According to LC-ωPBE-D3(BJ)/SMD//B3LYP-D4 with no outer waters and a literature proton hydration energy, the reaction [YF(H2O)7]²⁺ ⇌ [YF(OH)(H2O)6]⁺ + H⁺ in aqueous solution (remark: the same calculation in ωB97M-V/SMD missed its lab check; the method's mean absolute error on like measurements is 4.1 log units) has an acidity constant pK_a at 25 °C of 12.0.